{"compound": "tetragonal LaRhP", "space_group": "I41md, #109", "system": "uniaxial [110] strain of -1.6%", "method": "DFT-HSE06", "calculated band gap [eV]": 0.00, "experimental value": "unstrained LaRhP (I41md): band gap 0 eV (a metal, no gap)"}